DFT results

PBEsol gives Al3P2As [P3m1] (-2.4% biaxial strain in the (0001) plane, other dimensions held) a mean distance to the nearest neighbour of 2.351 Å, a shortest distance from P to its first shell of neighbours of 2.343 Å and a longest distance from P to its first shell of neighbours of 2.348 Å.